Task: estimate the r²SCAN with HSE06 band edges result for W on Ga's site in Ga7AlAs8 (F-43m) (an ordered alloy, on the 4a site with 4 As neighbours at a mean 2.46 Å, with the pure elements as reservoirs) (remark: not checked against measurements).
Answer: formation energy with the Fermi level at midgap 3.36 eV and equilibrium charge state for a mid-gap Fermi level 1 e

Q: What does rev-vdW-DF2 with HSE06 band edges give for an interstitial cobalt atom (Co_i) in B-diniobium pentoxide (C2/c, no. 15) (with the pure elements as reservoirs) (remark: a lower state may be missing; not checked against measurements)?
A: The formation energy with the Fermi level at midgap is -1.36 eV and the equilibrium charge state for a mid-gap Fermi level is 3 e.

Q: What does HSE06 give for Gd on Ge's site in rutile GeO2 (P42/mnm) (with the pure elements as reservoirs) (remark: the guest's 4f shell is frozen; not checked against measurements)?
A: The formation energy with the Fermi level at midgap is -0.98 eV, the equilibrium charge state for a mid-gap Fermi level is -1 e, the formation energy in the +1 charge state with the Fermi level at the valence band maximum is 0.38 eV, the formation energy in the 0 charge state with the Fermi level at the valence band maximum is 0.50 eV and the formation energy in the -1 charge state with the Fermi level at the valence band maximum is 0.91 eV.

Q: What does r²SCAN+rVV10 with HSE06 band edges give for an interstitial iron atom (Fe_i) in gallium(III) antimonide (with the pure elements as reservoirs) (remark: an unsure finite-size correction; a lower state may be missing; not checked against measurements)?
A: The formation energy with the Fermi level at midgap is 2.22 eV and the equilibrium charge state for a mid-gap Fermi level is 1 e.